trigonal SnSi2Ge3 in P3m1, trigonal / GFN1-xTB (tight binding) (remark: without LO-TO splitting) / highest zone-center phonon: 346 cm-1